First-principles data

When hafnium-site silicon adjacent to the oxygen self-interstitial (Si_Hf–O_i) in monoclinic HfO2 (charge -2, at a 3-fold site of O, C1 symmetry, atom: the defect's Si, with 4 O as neighbours) is calculated with r2SCAN meta-GGA, the ω_E (stiffest axis, all other atoms clamped) is 639 cm-1, the single-atom vibrational frequency along the axis of intermediate stiffness with all other atoms frozen is 625 cm-1 and the single-atom vibrational frequency in the softest direction with all other atoms frozen is 532 cm-1.

We ran r2SCAN meta-GGA on a carbon-on-silicon antisite defect (C_Si) in zinc-blende SiC (3C polytype, charge 0, Td symmetry, atom: the defect's C, with 4 C as neighbours) and found that its ω_E (stiffest axis, all other atoms clamped) is 690 cm-1, its single-atom vibrational frequency along the axis of intermediate stiffness with all other atoms frozen is 688 cm-1 and its single-atom vibrational frequency in the softest direction with all other atoms frozen is 684 cm-1.

We ran PBEsol at r2SCAN's lattice on silicon-site carbon adjacent to a nitrogen vacancy (C_Si–V_N) in beta-Si3N4 (P63/m, #176) (charge 0, Cs symmetry, atom: the defect's C, with 3 N as neighbours) and found that its ω_E (stiffest axis, all other atoms clamped) is 940 cm-1.

We ran PBEsol at r2SCAN's lattice on Al on Si's site next to a vacancy of O in Si2N2O (Cmc21) (charge +1, C1 symmetry, atom: the defect's Al, with 3 N as neighbours) and found that its ω_E (stiffest axis, all other atoms clamped) is 634 cm-1.

We ran r2SCAN meta-GGA on oxygen-site phosphorus (P_O) in low quartz (SiO2) (charge -1, C1 symmetry, atom: the defect's P, with 2 Si as neighbours) and found that its ω_E (stiffest axis, all other atoms clamped) is 499 cm-1, its single-atom vibrational frequency along the axis of intermediate stiffness with all other atoms frozen is 404 cm-1 and its single-atom vibrational frequency in the softest direction with all other atoms frozen is 163 cm-1.

We ran r2SCAN meta-GGA on zirconium-site aluminum adjacent to hydrogen in an interstitial position (Al_Zr–H_i) in baddeleyite (ZrO2) (charge 0, C1 symmetry, atom: the defect's H, with 1 O as neighbours) and found that its ω_E (stiffest axis, all other atoms clamped) is 3543 cm-1, its single-atom vibrational frequency along the axis of intermediate stiffness with all other atoms frozen is 938 cm-1 and its single-atom vibrational frequency in the softest direction with all other atoms frozen is 515 cm-1.

We ran r2SCAN meta-GGA on a lattice vacancy adjacent to hydrogen in an interstitial position (V_C–H_i) in diamond (C) (charge -1, C3v symmetry, atom: the defect's H, with 1 C as neighbours) and found that its ω_E (stiffest axis, all other atoms clamped) is 2964 cm-1, its single-atom vibrational frequency along the axis of intermediate stiffness with all other atoms frozen is 1283 cm-1 and its single-atom vibrational frequency in the softest direction with all other atoms frozen is 1270 cm-1.

We ran r2SCAN meta-GGA on Ge on Al's site next to Si on Al's site in wurtzite AlN (P63mc) (charge 0, Cs symmetry, atom: the defect's Si, with 4 N as neighbours) and found that its ω_E (stiffest axis, all other atoms clamped) is 611 cm-1, its single-atom vibrational frequency along the axis of intermediate stiffness with all other atoms frozen is 535 cm-1 and its single-atom vibrational frequency in the softest direction with all other atoms frozen is 529 cm-1.

We ran r2SCAN meta-GGA on nitrogen in an interstitial position (N_i) in bixbyite In2O3 (Ia-3, #206) (charge +1, C1 symmetry, atom: the defect's N, with 1 O and 3 In as neighbours) and found that its ω_E (stiffest axis, all other atoms clamped) is 1077 cm-1, its single-atom vibrational frequency along the axis of intermediate stiffness with all other atoms frozen is 421 cm-1 and its single-atom vibrational frequency in the softest direction with all other atoms frozen is 270 cm-1.

When the oxygen self-interstitial (O_i) in monoclinic Ga2O3 (charge -2, Cs symmetry, atom: the defect's O, with 4 Ga and 3 O as neighbours) is calculated with r2SCAN meta-GGA, the ω_E (stiffest axis, all other atoms clamped) is 520 cm-1, the single-atom vibrational frequency along the axis of intermediate stiffness with all other atoms frozen is 465 cm-1, the single-atom vibrational frequency in the softest direction with all other atoms frozen is 401 cm-1 and the Einstein wavenumber ν̃_E in the stiffest direction with the remaining atoms held fixed (supercell of 80 sites, one k-point) is 515 cm-1.

When oxygen-site nitrogen adjacent to oxygen-site nitrogen (N_O–N_O) in InGaZnO4 (indium gallium zinc oxide) (P2/m, #10) (Ga and Zn ordered in rows, charge +2, C1 symmetry, atom: the other of the defect's two N, with 1 N, 1 Ga and 2 Zn as neighbours) is calculated with r2SCAN meta-GGA (remark: the ground state's spin is unsure), the ω_E (stiffest axis, all other atoms clamped) is 974 cm-1, the single-atom vibrational frequency along the axis of intermediate stiffness with all other atoms frozen is 454 cm-1 and the single-atom vibrational frequency in the softest direction with all other atoms frozen is 398 cm-1.

We ran r2SCAN meta-GGA on nitrogen in an interstitial position (N_i) in Si (charge 0, Cs symmetry, atom: the defect's N, with 3 Si as neighbours) and found that its ω_E (stiffest axis, all other atoms clamped) is 788 cm-1, its single-atom vibrational frequency along the axis of intermediate stiffness with all other atoms frozen is 675 cm-1 and its single-atom vibrational frequency in the softest direction with all other atoms frozen is 269 cm-1.

When hafnium-site scandium adjacent to hydrogen in an interstitial position (Sc_Hf–H_i) in ordered Hf0.5Zr0.5O2 (Pc, #7) (polar orthorhombic phase, Hf and Zr in alternate (001) planes, charge +1, C1 symmetry, atom: the defect's H, with 1 O, 1 Sc and 1 Zr as neighbours) is calculated with r2SCAN meta-GGA, the ω_E (stiffest axis, all other atoms clamped) is 3406 cm-1, the single-atom vibrational frequency along the axis of intermediate stiffness with all other atoms frozen is 946 cm-1 and the single-atom vibrational frequency in the softest direction with all other atoms frozen is 784 cm-1.

When oxygen-site fluorine adjacent to oxygen-site nitrogen (F_O–N_O) in cubic Y2O3 (charge 0, C1 symmetry, atom: the defect's F, with 4 Y and 1 O as neighbours) is calculated with r2SCAN meta-GGA, the ω_E (stiffest axis, all other atoms clamped) is 362 cm-1, the single-atom vibrational frequency along the axis of intermediate stiffness with all other atoms frozen is 263 cm-1 and the single-atom vibrational frequency in the softest direction with all other atoms frozen is 227 cm-1.

We ran r2SCAN meta-GGA on gallium-site silicon (Si_Ga) in GaN (gallium nitride) (charge +1, C3v symmetry, atom: the defect's Si, with 4 N as neighbours) and found that its ω_E (stiffest axis, all other atoms clamped) is 540 cm-1, its single-atom vibrational frequency along the axis of intermediate stiffness with all other atoms frozen is 539 cm-1 and its single-atom vibrational frequency in the softest direction with all other atoms frozen is 528 cm-1.

When aluminum-site hafnium adjacent to aluminum-site silicon (Hf_Al–Si_Al) in θ-Al2O3 (C2/m, #12) (charge 0, Cs symmetry, atom: the defect's Si, with 4 O as neighbours) is calculated with RPBE at r2SCAN's lattice, the ω_E (stiffest axis, all other atoms clamped) is 513 cm-1.